First-principles data

According to SevenNet-l3i5 (machine-learned potential), the (100) surface of TaNbO5 (space group Pmn21) (9.6 Å film) has an E_surf of 0.75 J m⁻².
At the r2SCAN level, cubic K2RbBi (space group Fm-3m) shows a calculated band-gap energy of 0.76 eV.